Calculated properties

Calculations on SiTeS (I212121) with DFT (LDA) yield a formation energy of -0.33 eV per atom.

Calculations on MgSrRh4 (F-43m) with PET-OMAD-S (machine-learned potential) yield a volume of 17.0 Å³ per atom.